According to r²SCAN+rVV10//rev-vdW-DF2, Al(CH3)2Cl adsorbed on Al-terminated θ-CuAl2(001) precovered with 2.2 dmap per nm² (1.83 nm² cell, dmap: 1-dimethylamino-2-propoxide) (remark: the same calculation in rev-vdW-DF2 missed its lab check on clean surfaces; the surface itself rearranges) has a binding energy to the surface (negative if bound) of -1.51 eV.
According to r²SCAN molecular dynamics, one impact of a neutral 25 eV H atom on a-Si3N4 with F and NH (rearranged structure) (incidence normal to the surface, impact site 0.1 Å from the uppermost Si atom, passing 0.69 Å from F sitting 0.6 Å above the top and 0.10 Å from Si sitting 0.8 Å below the top, target at 0 K, depths relative to the host's topmost atom, positive down) (remark: one trajectory, not a mean; a learned potential made the glass) has a kinetic energy of the substrate at t = 57 fs of 1.40 eV.
According to r²SCAN+rVV10, Ge-site Pd in cristobalite-like GeSe2 [I-42d] (remark: the spin is unsure) has a number of unpaired electrons (q = -1) of 1, a number of unpaired electrons (q = -2) of 0.0, a number of unpaired electrons (q = -3) of 1, a m_loc(Pd), q = -1, PAW-sphere projection of 0.32 Bohr magnetons and a m_loc(Pd), q = -3, PAW-sphere projection of 0.34 Bohr magnetons.
At the r2SCAN meta-GGA level, a Ga atom (bonded to 5 O; 2.50 Å from the defect) at interstitial H (charge +1; as a hydroxyl; nearest metals Ga at 2.4 Å, Ga at 2.5 Å, Ga at 2.5 Å, Zn at 2.6 Å and In at 3.1 Å) in amorphous indium gallium zinc oxide with an atomic ratio of In:Ga:Zn = 1:3:2 (remark: such values missed their lab check; a learned potential made the glass) shows a ⁷¹Ga quadrupole coupling C_Q (eQV_zz/h) of 25.7 MHz and an asymmetry ηQ of the quadrupole coupling tensor of 0.08.
At the binary-encounter-Bethe (BEB) theory on G0W0 levels//ωB97X-D3(BJ) level, gaseous Zn(CF3)2 (name: bis(trifluoromethyl)zinc) (remark: not checked against measurements) shows an electron energy at which the ionization cross section peaks of 120 eV.
At the HSE06-D3(BJ)//r²SCAN+rVV10 level, the reaction O-GaEt2* + N2O → O-GaEt(OEt)* + N2 (oxidant's insertion; following O-H* + GaEt3 → O-GaEt2* + C2H6; the grafted Ga is bonded to one O and one OH of the surface) on α-cristobalite SiO2(101) with 4.9 single silanols per nm² (1.63 nm² cell) shows a calculated band gap of the thin slab before the reaction step (surface states included) of 5.45 eV, an energy of the slab's highest occupied state with respect to vacuum prior to reaction of -6.72 eV, a slab LUMO energy relative to vacuum before the reaction step of -1.28 eV, a calculated HOMO–LUMO gap of the thin slab at the TS (including surface states) of 2.61 eV, a calculated post-reaction bandgap of the thin slab with surface states included and any volatile product desorbed of 6.16 eV and a highest occupied level of the slab relative to the vacuum level after the reaction and removal of any gaseous product of -7.30 eV.
According to LAK on r²SCAN geometries, an In atom (bonded to 5 O; 3.41 Å from the defect) at interstitial H (charge -1; as a hydroxyl; nearest metals Zn at 2.4 Å, Zn at 2.4 Å, Zn at 2.5 Å, In at 2.5 Å and In at 3.1 Å) in amorphous In-Zn oxide (In:Zn = 5:1) (remark: such values missed their lab check, which had only other elements; a learned potential made the glass; metals trap two of the electrons, and in HSE06 such forms are almost never as stable as charge +1; includes a lasting rearrangement of the glass) has a quadrupole coupling constant C_Q of ¹¹⁵In of -235 MHz.
At the r2SCAN meta-GGA level, an O atom (bonded to 2 In and 1 Ga; 3.92 Å from the defect) at interstitial H (charge +1; as a hydroxyl; nearest metals Ga at 2.3 Å, Ga at 2.4 Å, In at 2.5 Å, Ga at 3.0 Å and In at 3.0 Å) in amorphous indium-gallium oxide (1:2 In:Ga) (remark: not checked against measurements; a learned potential made the glass; without the cell's charged background, about 0.2 eV higher per unit of positive charge; with the core hole its sign may differ) shows a ΔEB(O 1s, initial state) with respect to the pristine-film O average of -0.42 eV and a defect-induced initial-state shift in the O 1s binding energy of the same atom of 0.06 eV.
At the LAK on r²SCAN geometries level, an O atom (bonded to 4 Zn; 3.40 Å from the defect) at interstitial H (charge -1; as a hydroxyl; nearest metals Zn at 2.3 Å, Zn at 2.7 Å, Zn at 2.7 Å, Ga at 2.8 Å and In at 2.8 Å) in amorphous indium gallium zinc oxide with an atomic ratio of In:Ga:Zn = 1:1:4 (remark: such values missed their lab check; a learned potential made the glass; metals trap two of the electrons, and in HSE06 such forms are almost never as stable as charge +1; includes a lasting rearrangement of the glass) shows a ¹⁷O QCC (C_Q) of 1.88 MHz.
At the RPBE//rev-vdW-DF2 level, the reaction IrCp(CO)2* → Ir(cyclo[CCHCHCHCH])(CO)2* + H* on Ir(111) precovered with 7.4 O per nm² (cell cross-section 1.61 nm^2) (remark: the barrier may be far too high, as the path may not begin at the reactant's lowest pose; it binds differently on the clean surface) shows a transition-state energy relative to that on the clean surface, both referenced to the gas phase of 2.48 eV.
At the DD-PBE0 on HSE06 geometries level, a complex of Al-site Y and a N vacancy in AlN (Q = +2, S = 1/2, point group ~Cs) shows a total net spin on aluminum atoms of 0.55 electrons, a total net spin on nitrogen atoms of 0.25 electrons and a total net spin on yttrium atoms of 0.20 electrons.
At the HSE06 hybrid DFT level, a complex of O-site Cl and Zr-site Y in monoclinic ZrO2 [P21/c] (charge -1, spin 1/2, on the O site with 3 Zr at a mean 2.09 Å, about C1 symmetry, nucleus: O with 4 Zr at 2.12 to 2.34 Å, 2.12 Å from the atom with the most spin) shows an isotropic hyperfine interaction with the oxygen-17 nucleus of 2.04 MHz, an anisotropic ¹⁷O hyperfine coupling constant b (A∥ = a + 2b) of -6.33 MHz, a quadrupolar coupling constant χ of oxygen-17 of 0.20 MHz, an asymmetry of the EFG tensor of 0.75, a local spin population from Voronoi analysis of 0.069 electrons and a site-projected net spin of p character (PAW sphere) of 0.013 electrons.